DFT results

[PBEsol] InGaZnO4 [R3m], N substituting for O (next to 3 In and 1 Zn), 6.25% N: net spin moment of the cell = 0.999 μB, largest spin moment on one atom = 0.367 μB